Calculated properties

HSE06 gives a near-interfacial Si DB (three back bonds to C) with added H in model 3 of a stack of SiO2 on {0001}-oriented 4H-SiC (0.7 Å deep in 4H-SiC, interface 1, Si-face (0001) 4H-SiC/SiO2) (remark: one site in one model; a lower structure may be missing; this method missed its lab check) a binding energy (positive if bound) relative to interstitial H 5.0 Å into the 4H-SiC (Fermi level at the VBM of 4H-SiC) of 0.51 eV, a binding energy (positive if bound) relative to interstitial H 5.0 Å into the 4H-SiC (Fermi level at mid-gap of 4H-SiC) of 3.62 eV and a binding energy (positive if bound) relative to interstitial H 5.0 Å into the 4H-SiC (Fermi level at the CBM of 4H-SiC) of 2.35 eV.